Crystal; System; Method; Remark; Result
methyl-functionalized amorphous SiO2 (model of SiOCH) with 2.8 Si-CH3/nm² and 1.4 OH/nm²; "reaction O-[C3H9Si]* + Ni(dmap)2 → O-Ni(dmap)* + [C3H9Si]dmap (Ni(dmap)2 = bis(1-dimethylamino-2-propoxo)nickel) at a full inhibitor layer of (dimethylamino)trimethylsilane (bound by SiMe3(NMe2) + H* → SiC3H9* + C2H7N; 0.7 per nm²), surface cell area 1.45 nm²"; optB88-vdW//r2SCAN+rVV10; "not checked against measurements; one patch of a glass that a learned potential made; the slab may have a lower form"; reaction energy from the separated reactants to the adsorbed products -0.12 eV
bare TiC(100) slab; "reaction [C4H9S]* + Ru(tmm)(CO)3 → [C4H9S]Ru(tmm)(CO)2* + CO (Ru(tmm)(CO)3 = tricarbonyl(trimethylenemethane)ruthenium) at a full inhibitor layer of butanethiol (bound by BuSH → C4H9S* + H*; 2.5 per nm²), surface cell area 1.21 nm²"; rev-vdW-DF2//r2SCAN+rVV10; not checked against measurements; "reaction energy from the separated reactants to the adsorbed products -0.28 eV; overall reaction energy, separated reactants to separated products 0.48 eV"
bare Cu(111); "reaction Hf(NMe2)4 → Hf(NMe2)3* + NMe2* (Hf(NMe2)4 = tetrakis(dimethylamido)hafnium) at a full inhibitor layer of isopropanol (bound by iPrOH → C3H7O* + ½ H2; 3.4 per nm²), 1.48 nm² cell"; rev-vdW-DF2//r2SCAN+rVV10; "not checked against measurements; the inhibitors move aside, over an unknown barrier"; reaction energy from the separated reactants to the adsorbed products 1.55 eV
bare cubic TaN(100), distorted; "reaction Ta(NMe2)5 → Ta(NMe2)4* + NMe2* (Ta(NMe2)5 = pentakis(dimethylamido)tantalum) at a full inhibitor layer of acetic acid (bound by AcOH → C2H3O2* + ½ H2; 5.2 per nm²), less one molecule per cell,, surface cell area 1.54 nm²"; optB88-vdW//r2SCAN+rVV10; "not checked against measurements; a product has no bond to the surface, and might desorb; its electronic state is in doubt; the ideal slab's distortion is peculiar to this cell"; reaction energy from the separated reactants to the adsorbed products -0.95 eV